Computed values

Crystal & Symmetry & Functional & Result \\
\hline
RbPuSnCl$_6$ & P312, #149 & r2SCAN+rVV10 & energy separation to the next valence band of the same spin 0.23 eV; depth of the opposite-spin valence-band top below the VBM 1.15 eV \\
BaSbF$_7$ & P2$_1$/c, #14 & HSE06 hybrid DFT & calculated smallest direct band-gap energy E$_g$,dir 5.17 eV; calculated band gap in the presence of spin-orbit coupling 5.16 eV; calculated smallest same-k valence-to-conduction gap with SOC 5.16 eV \\
BaHg$_2$O$_2$Cl$_2$ & P4/mbm, #127 & r2SCAN meta-GGA & Cl 3p PDOS per atom integrated over occupied states 5.8; centroid of the occupied Cl 3p PDOS (E$_{VBM}$ = 0) -1.63 eV \\
La6GeAs2Se3 & C2/m & r2SCAN+rVV10 & volume 29 Å³ per atom \\
Cs4SnBr6 & R-3c & r2SCAN+rVV10 & Cs 5p PDOS per atom integrated over occupied states 6.0; centroid of the occupied Cs 5p PDOS (E$_{VBM}$ = 0) -7.53 eV; Sn 5s PDOS per atom integrated over occupied states 1.9; centroid of the occupied Sn 5s PDOS (E$_{VBM}$ = 0) -4.82 eV; Sn 5p PDOS per atom integrated over occupied states 1.5; Br 4p PDOS per atom integrated over occupied states 5.6 \\
Cu$_9$Au$_2$Zn & P4/mmm, #123 & r2SCAN meta-GGA & N(E$_F$) 0.28 per eV per atom \\
HfGeAs & P4/nmm, #129 & r2SCAN meta-GGA & V$_{zz}$(Hf) 2.70 ×10²¹ V/m²; η$_Q$(Hf) 0.00; Hf NQCC (absolute value) 220 MHz; highest Hf NQR frequency 47.1 MHz; V$_{zz}$(Ge) -15.1 ×10²¹ V/m²; η$_Q$(Ge) 0.00 \\
YCuSnTe$_3$ & Cmcm, #63 & r2SCAN+rVV10 & ⟨V$_{Bader}$⟩(Y) 16.0 Å³; ⟨V$_{Bader}$⟩(Cu) 15.9 Å³; ⟨V$_{Bader}$⟩(Sn) 25.3 Å³; ⟨V$_{Bader}$⟩(Te) 37.2 Å³ \\
LiPdGa & P$\bar{3}$m1, #164 & r2SCAN meta-GGA & width of the hyperbolic frequency range 0.00 eV; mean ε2 over 800–2500 nm (interband only, no Drude term) 16 \\
CoPt$_4$ & I4/m, #87 & r2SCAN meta-GGA & total magnetic moment per atom 0.7 Bohr magnetons per atom \\
cubic Cs2RbInF6 & Fm-3m, no. 225 & r2SCAN with spin–orbit coupling & valence-band spin splitting Δ$_v$ 0.00 meV; spin-splitting coefficient α$_{VB}$ 0.00 eV Å; conduction-band spin splitting Δ$_c$ 0.00 meV; spin-splitting coefficient α for conduction electrons 0.00 eV Å \\
TiPd$_3$Au & P$\bar{1}$, #2 & r2SCAN meta-GGA & Ti 3d PDOS per atom integrated over occupied states 2.7; normalized first moment of the occupied Ti 3d projected density of states about E$_F$ -2.62 eV; Pd 4d PDOS per atom integrated over occupied states 9.3; normalized first moment of the occupied Pd 4d projected density of states about E$_F$ -3.10 eV; Au 5d PDOS per atom integrated over occupied states 9.6; normalized first moment of the occupied Au 5d projected density of states about E$_F$ -5.02 eV \\